Simulation summary

orthorhombic Nb3B4(001)/4H SiC(10-10) interface by r²SCAN+rVV10 => shortest interatomic distance across the interface 2.32 Å, interface dipole -0.69 eV
face-centered cubic Pt(111)/tetragonal SnO2(101) interface by r²SCAN+rVV10 => shortest interatomic distance across the interface 2.02 Å, interface dipole -0.58 eV
cubic ScAl3(100)/cubic BP(100) interface by r²SCAN+rVV10 => shortest interatomic distance across the interface 2.02 Å, interface dipole -1.00 eV
α-Ti3AlC2(0001)/cubic PbSe(100) interface by r²SCAN+rVV10 => shortest interatomic distance across the interface 2.47 Å, interface dipole 0.29 eV
P-6m2 ZrTe(10-10) on Pm-3m Fe4N(100) by r²SCAN+rVV10 => shortest interatomic distance across the interface 2.65 Å, Φ(ZrTe) − Φ(Fe4N) 0.40 eV
CsCl-type HoMg(110)/orthorhombic perovskite YScO3(100) interface by r²SCAN+rVV10 => shortest interatomic distance across the interface 2.13 Å, interface dipole 1.16 eV
hexagonal YCu5(10-10)/scheelite-type CaWO4(101) interface by r²SCAN+rVV10 => shortest interatomic distance across the interface 2.23 Å, interface dipole 1.55 eV
tetragonal FePt(001)/tetragonal Cu2CdSnS4(001) interface by r²SCAN+rVV10 => shortest interatomic distance across the interface 2.31 Å, interface dipole -0.33 eV
face-centered cubic Pd(100)/orthorhombic RbO(011) interface by r²SCAN+rVV10 => shortest interatomic distance across the interface 3.18 Å, interface dipole 3.38 eV
rhombohedral double perovskite Ba2BiSbO6(01-12)/chalcopyrite MgGeAs2(001) interface by r²SCAN+rVV10 => shortest interatomic distance across the interface 1.88 Å
orthorhombic NiGe(101)/SiC(110) (F-43m) interface by r²SCAN+rVV10 => shortest interatomic distance across the interface 1.95 Å, interface dipole -0.32 eV
monoclinic Ir4Si5(001)/tetragonal MnF2(101) interface by r²SCAN+rVV10 => shortest interatomic distance across the interface 1.70 Å, interface dipole -0.07 eV
tetragonal TaAs(101)/monoclinic Y2S3(10-1) interface by r²SCAN+rVV10 => shortest interatomic distance across the interface 2.47 Å, interface dipole 0.23 eV
CaF2-type NiSi2(110)/cubic BaSnO3(100) interface by r²SCAN+rVV10 => shortest interatomic distance across the interface 1.69 Å, interface dipole 0.41 eV
trigonal Ag2F(10-10)/rhombohedral Sb2Te3(0001) interface by r²SCAN+rVV10 => shortest interatomic distance across the interface 2.69 Å, interface dipole 0.88 eV
cubic Ba3SnO(110)/orthorhombic InS(100) interface by r²SCAN+rVV10 => shortest interatomic distance across the interface 2.58 Å, interface dipole -4.31 eV